Simulation summary

| crystal | space group | system | functional | remark | result |
|---|---|---|---|---|---|
| La<sub>2</sub>Zn<sub>3</sub> | #164 | on the lattice of Sr2Zn3 | DFT-PBEsol | doubtful | c-axis unscreened plasma energy 1.832 eV |
| Sn<sub>3</sub>S<sub>5</sub>Se | #8 | - | rVV10 | doubtful | electron effective mass 0.36 m0 |